DFT results

SrTiPt2Al (space group I-4m2), neutral Al-on-Ti antisite, 25-atom cell, from the pure elements | DFT-HSE06 (remark: doubtful: it includes the strain energy of another functional's geometry) | defect formation energy: -0.76 eV
Y3Ir7B2 (space group C2/m, monoclinic), neutral B vacancy (V_B), 36-atom simulation cell, with respect to the elemental phases | DFT-HSE06 (remark: doubtful: it includes the strain energy of another functional's geometry) | defect formation energy: 1.91 eV
H3OBr, neutral H vacancy in a sheet, 35-atom cell, from the pure elements | DFT-HSE06 | defect formation energy: 2.36 eV
TiGaAl (space group I41/amd, tetragonal), neutral antisite Ti on the Ga sublattice (Ti_Ga), 24-atom simulation cell, with respect to the elemental phases | DFT (LDA) (remark: doubtful: it includes the strain energy of another functional's geometry) | defect formation energy: 0.40 eV
IrRh (space group P4/mmm, tetragonal), neutral interstitial B (B_i), Ir-rich environment, 32 atoms per supercell | PET-MAD-S 1.6 (machine-learned potential) | defect formation energy: 0.19 eV
PtAgBi2O6 (space group R3, rhombohedral), neutral interstitial N (N_i), 30-atom simulation cell, with respect to the elemental phases | MACE-MPA-0 (machine-learned potential) | defect formation energy: 2.06 eV
Mg2V2O7 (space group C2/c, monoclinic), neutral O vacancy (Vac_O) (site 1 of 4), 44-atom simulation cell, with respect to the elemental phases | DFT-HSE06 (remark: doubtful: it includes the strain energy of another functional's geometry) | defect formation energy: 4.92 eV
Pb3S2Se (space group P4/mmm, tetragonal), neutral Pb vacancy (V_Pb) (next to 6 S), 24-atom simulation cell, with respect to the elemental phases | mBEEF (remark: doubtful: it includes the strain energy of another functional's geometry) | defect formation energy: 2.49 eV
CdZn6Te7 (space group R3m, rhombohedral), neutral Zn vacancy (V_Zn) (site 1 of 6), 42-atom simulation cell, with respect to the elemental phases | DFT (LDA) (remark: doubtful: it includes the strain energy of another functional's geometry) | defect formation energy: 2.20 eV
CaHg2 (space group P6/mmm, hexagonal), neutral Ca vacancy (V_Ca), Hg-rich environment, 36 atoms per supercell | DFT-HSE06 (remark: doubtful: it includes the strain energy of another functional's geometry) | defect formation energy: 0.64 eV
Ta2PdSe6 (space group C2/m), neutral Ta vacancy, 27-atom cell, from the pure elements | DFT (LDA) (remark: doubtful: it includes the strain energy of another functional's geometry) | defect formation energy: 5.20 eV
Mn3WO6 (space group R-3, rhombohedral), neutral antisite Mn on the W sublattice (Mn_W) (site 1 of 2), 40-atom simulation cell, with respect to the elemental phases | r²SCAN+rVV10 (remark: not the ground state) | defect formation energy: 0.98 eV
Ge7SSe2Te4 (space group Cm, monoclinic), neutral antisite Ge on the Se sublattice (Ge_Se) (3-fold site), 42-atom simulation cell, with respect to the elemental phases | DFT-r2SCAN | defect formation energy: 1.64 eV
CsNiBr3 (space group P63/mmc, hexagonal), neutral Ni vacancy (V_Ni), 30-atom simulation cell, with respect to the elemental phases | DFT-r2SCAN | defect formation energy: 3.18 eV
Ba8Sb5Te (space group I-4, tetragonal), neutral antisite Te on the Sb sublattice (Te_Sb) (site 1 of 2), 28-atom simulation cell, with respect to the elemental phases | OFR2 (remark: doubtful: it includes the strain energy of another functional's geometry) | defect formation energy: -1.94 eV
SnSi5 (space group Cmc21), neutral Sn vacancy, 36-atom cell, Si-rich | DFT-PBEsol | defect formation energy: 3.55 eV
Pd9Au2Ag (space group P4/mmm, tetragonal), neutral Pd vacancy (V_Pd) (site 4 of 4), 24-atom simulation cell, with respect to the elemental phases | DFT-HSE06 (remark: doubtful: it includes the strain energy of another functional's geometry) | defect formation energy: 1.09 eV
Zr2TiNb3N6 (space group P3m1), neutral N vacancy (site 1 of 6), 48-atom cell, from the pure elements | DFT-r2SCAN | defect formation energy: 3.34 eV
AgSn2TeSe3 (space group R-3m, rhombohedral), neutral antisite Sn on the Se sublattice (Sn_Se), 28-atom simulation cell, with respect to the elemental phases | optPBE-vdW (remark: doubtful: it includes the strain energy of another functional's geometry) | defect formation energy: 1.02 eV
La2RuIrP2O2 (space group P-4m2), neutral Ir vacancy, 32-atom cell, from the pure elements | DFT-PBEsol | defect formation energy: 2.11 eV
Ag3GaBi3S8 (space group R-3m, rhombohedral), neutral antisite Ga on the Ag sublattice (Ga_Ag), 30-atom simulation cell, with respect to the elemental phases | DFT-r2SCAN | defect formation energy: -1.14 eV
Ag5F3Br2 (space group C2/m, monoclinic), neutral Ag vacancy (V_Ag) (4-fold site), 30-atom simulation cell, with respect to the elemental phases | r²SCAN+D3(BJ) (remark: doubtful: it includes the strain energy of another functional's geometry) | defect formation energy: 0.97 eV
Ca2ScPt4Si3 (space group C222), neutral Si vacancy (5-fold site), 30-atom cell, from the pure elements | DFT-r2SCAN (remark: doubtful: it includes the strain energy of another functional's geometry) | defect formation energy: 2.02 eV
Mg2GeO4 (space group Fddd, orthorhombic), neutral Mg vacancy (V_Mg), 28-atom simulation cell, with respect to the elemental phases | SevenNet-0 (machine-learned potential) | defect formation energy: 7.89 eV